With DFT-HSE06, we obtain for NbNiB in Cmcm (r2SCAN structure, axes c < a < b) a ballistic conductance per area (across the (111) plane) of 0.419 ×10¹⁵ S/m².
With r2SCAN ΔSCF, we obtain for a complex of C on the Si site and Hf on the Si site in alpha-quartz SiO<sub>2</sub> in P3<sub>2</sub>21 (charge 0, atom: C with 4 O at 1.36 to 1.41 Å, part of the defect) (remark: such values missed their lab check) a core-level C 1s binding-energy shift (relative to C on Si's site at charge 0) of -0.55 eV, an initial-state part of the C 1s shift (relative to C on Si's site at charge 0) of -0.47 eV and a final-state (screening) part of the C 1s shift (relative to C on Si's site at charge 0) of -0.08 eV.
Calculations on gaseous InCl(NMe3) (name: chloro(trimethylamine)indium) with binary-encounter-Bethe (BEB) theory on Hartree-Fock orbitals with an ωB97M-V threshold (remark: not checked against measurements) yield a total electron-impact ionization cross section at 70 eV of 17.7 Å², a total electron-impact ionization cross section at 100 eV of 17.2 Å², a total electron-impact ionization cross section at 200 eV of 13.8 Å², a total electron-impact ionization cross section at 500 eV of 8.19 Å² and a total electron-impact ionization cross section at 1000 eV of 5.01 Å².
Calculations on the etch step HF(g) → F (on 3 Cu) + H (on 3 Cu) (HF breaking its H-F bond) on clean Cu(111) (periodic surface cell, 0.88 nm² in area) with r2SCAN+rVV10 (remark: not checked against measurements) yield an adsorption energy before reaction (negative if bound) of -0.20 eV and a reaction energy (from the separated reactants to the product) of -0.70 eV.
Calculations on the gas-phase reaction Co(SiH3)(CO)4 → Co(SiH3)(CO)3 + CO with PBE0-D3(BJ) (remark: this method missed its lab check) yield a bond dissociation enthalpy at 298 K of 156.0 kJ/mol and a reaction entropy at 298 K and 1 bar of 158 J/(mol K).
With DFT-r2SCAN, we obtain for a complex of a N vacancy defect and an interstitial H atom in GaN (gallium nitride) (charge +2, C3v symmetry, local vibrational mode: the highest of 2, 2-fold degenerate) (remark: the H fills the vacancy; may lie within the host's longitudinal optical band) a share of the mode's kinetic energy (on the defect's H) of 0.47, a share of the mode's kinetic energy (on a nearby N, the higher in share of 2 such) of 0.04 and a share of the mode's kinetic energy (on a nearby N, the lower in share of 2 such) of 0.04.
Calculations on an O atom (bonded to 2 Ga and 1 Zn at 1.87 to 1.96 Å) in amorphous In-Ga-Zn-O (In:Ga:Zn = 1:3:2) (sample 2, generated by quenching, no defect introduced) with r2SCAN with semicore states (remark: such values missed their lab check; a learned potential made the glass) yield a quadrupole coupling C_Q of ¹⁷O of 5.40 MHz.
Calculations on interstitial O in amorphous In-Ga oxide (In:Ga = 1:5) (at a site where it rests at charge 0 as a peroxide ion, with O bonded to Ga at 1.88 Å, In at 2.13 Å, and O bonded to Ga at 1.96 Å, Ga at 1.98 Å) with DFT-r2SCAN (remark: a learned potential made the glass; not checked against measurements, and a related check on crystals missed; one site in one model) yield a transition level above valence band (0/-2) of 0.98 eV.
With CCSD(T)//ωB97X-D3(BJ), we obtain for gaseous WCp (name: (cyclopentadienyl)tungsten) (remark: not checked against measurements; a ground state's spin is unsure; a structure keeps a stray imaginary mode) a vertical ionization energy of 6.19 eV, a vertical electron affinity of 0.97 eV and an adiabatic electron affinity of 1.02 eV.
Calculations on a near-interface C dangling bond with three Si back-bonds at Al<sub>2</sub>O<sub>3</sub>/4H-SiC(0001) (1.0 Å into the 4H-SiC from interface 2, the C face, (000-1), of 4H-SiC against Al2O3, total charge 0, reaction: among the atoms of C• + H2, a step that breaks C-H and Al-H and forms C-H, Al-H and Al-H) with DFT-r2SCAN (remark: one path at one site in one model; an end point may not be fully relaxed; the path dips below its start; the same calculation in HSE06 missed its lab check) yield a reaction energy (final less initial state) of -0.65 eV.
Calculations on Mo((CH3)3CN)(N(CH3)2) adsorbed on Si-terminated tetragonal MoSi2(112) with optB88-vdW//rev-vdW-DF2 (remark: the same calculation in rev-vdW-DF2 missed its lab check) yield a formation energy (against Mo(s), CH4(g), NH3(g) and H2(g)) of 2.46 eV.
Calculations on the reaction CCCC* → CCC* + C* on Si-terminated IrSi(011) (axes b < a < c) with RPBE//rev-vdW-DF2 (remark: the barrier may be too low, as DFT didn't follow the whole path) yield an activation barrier from the adsorbed reactant of 1.85 eV.